Calculated properties

GGA-PBEsol run on monoclinic Ca₂N₂Cl (space group C2/c) finished: mean Ca-site bond distance (CN = 5) = 2.450 angstrom